First-principles data

H4POCl (#8)
functional: r2SCAN+D4
energy of formation: -0.58 eV/atom

HB3O5 (#4)
functional: DFT (r2SCAN)
energy of formation: -2.21 eV/atom

ordered H3O5K0.75Li0.25S (#7)
functional: r2SCAN+rVV10
energy of formation: -1.48 eV/atom

(C6H8O4)(Br2) (#2)
functional: r2SCAN+D4
energy of formation: -0.40 eV/atom

Li3P7 (#161)
functional: DFT (r2SCAN)
energy of formation: -0.39 eV/atom

PaRhP (P-3m1)
functional: DFT (r2SCAN)
energy of formation: -1.26 eV/atom

Sr8Fe3N8 (C2/m)
functional: DFT (PBE)
energy of formation: -0.62 eV/atom

ZrGe (#225)
functional: DFT (PBE)
energy of formation: -0.75 eV/atom

Bi25O24Cl27 (#65), NSP calculation
functional: r2SCAN+rVV10
energy of formation: -1.47 eV/atom

Ca4LaMg4In (#83)
functional: DFT (PBE)
energy of formation: -0.18 eV/atom

Cs2PtTe2 (#71)
functional: r2SCAN+rVV10
energy of formation: -0.98 eV/atom

KAlP2S6 (#43)
functional: DFT (r2SCAN)
energy of formation: -0.80 eV/atom